When (Ru_WV_S) pair in suspended monolayer 2H-WS2 is calculated with rev-vdW-DF2, the most stable charge with Fermi level in mid gap is 0.00 e.
When a vacancy of Se beside a vacancy of Se across the layer in free-standing monolayer 2H-WSe2 is calculated with HSE06, the most stable charge with Fermi level in mid gap is 0.00 e, the highest stable charge is 0.00 e and the lowest stable charge is -1 e.
We ran dielectric-dependent range-separated hybrid r2SCAN on an adatom of Ru on free-standing monolayer 2H-MoS2 and found that its most stable charge with Fermi level in mid gap is 0.00 e, its highest stable charge is 1 e and its lowest stable charge is -1 e.
We ran HSE06 on Nb_Mo defect in a free-standing 2H-MoTe2 monolayer and found that its most stable charge with Fermi level in mid gap is -1 e, its highest stable charge is 0.00 e and its lowest stable charge is -1 e.
When h-BN (monolayer, free-standing), defect: Cd_B is calculated with rev-vdW-DF2, the most stable charge with Fermi level in mid gap is -1 e.